Crystal; Case; Functional; Remark; Stable defect charge at E_F − E_V = 0, with E_V that of a-InGa3Zn2O8 [e]
V_O with added N near the a-Al2O3/a-InGa3Zn2O8 interface; depth in a-Al2O3 = 5.2 Å, relative to interface 1; DFT-HSE06; "one site in one model; shallow levels aren't counted; the defect moves or rebonds away from this site; includes a wider rearrangement of the stack; a more oxidized form may be more stable"; 5